Simulation summary

1. gaseous Nb(NH2)3⁻, quartet, anion of: triamidoniobium: ωB97X-D3(BJ) (remark: a ground state's spin is unsure) Hirshfeld charge on Nb 0.20 e, Hirshfeld charge on each NH2 ligand -0.40 e, Hirshfeld ρs(Nb) 2.66, spin population per NH2 ligand (Hirshfeld) 0.11
2. monoclinic hafnium(IV) oxide, pair made of a native oxygen interstitial and a native oxygen interstitial (O_{i}–O_{i}), charge -2, atom: Hf with 9 O at 2.06 to 2.74 Å, 2.1 Å from the defect: r2SCAN ΔSCF (remark: such values missed their lab check, which had only other elements; the frozen core may make Hf's shifts 10 to 20% too large) binding-energy shift of the Hf 4f photoemission peak from its position in the defect-free material -0.65 eV, initial-state contribution to the Hf 4f core-level shift relative to the perfect crystal -0.58 eV, final-state term of the Hf 4f CLS (referenced to the defect-free bulk) -0.07 eV
3. ZB gallium monoarsenide, iridium in an interstitial position (Ir_{i}), M_tot = 2 μ_B at q = +1, M_tot = 1 μ_B at q = 0, metastable state at q = +1: HSE06 hybrid DFT (remark: the spin is unsure; such values missed their lab check) Franck–Condon energy EFC in final charge state +1, from the ground-state geometry of initial charge state 0 0.30 eV, electron–phonon coupling strength (Huang–Rhys factor) in charge state +1, from the geometry of charge state 0 31, 1D effective phonon energy ħΩ, charge +1, +1/0 CCD 9 meV, Franck–Condon energy EFC in final charge state 0, from the ground-state geometry of initial charge state +1 0.24 eV, electron–phonon coupling strength (Huang–Rhys factor) in charge state 0, from the geometry of charge state +1 19, 1D effective phonon energy ħΩ, charge 0, +1/0 CCD 12 meV
4. InGaZnO4 (indium gallium zinc oxide) (space group P2/m), pair made of lithium on the zinc site and hafnium on the indium site (LiZn–HfIn), ordered cation sublattice, most stable configuration taken separately for each charge state: HSE06 hybrid DFT (remark: the pair may not be bound; not checked against measurements) Ω_rel for q = +2 with EF at the valence-band maximum 3.8 Å³, relaxation volume for q = +2, EF at the CBM 11.1 Å³